Computed values

r²SCAN+rVV10 gives AlMe2(OiPr) adsorbed on hydroxylated bixbyite Y2O3(111), with 3.1 bridging OH per nm² (not dissociated, surface concentration 0.52E14 cm-2) a shortest O(adsorbate)-Y(surface) bond length of 2.40 angstrom, a shortest Al(adsorbate)-O(surface) bond length of 1.78 angstrom, a largest Al-O bond length change upon adsorption of 0.134 angstrom and a largest Al-C bond length change upon adsorption of 0.048 angstrom.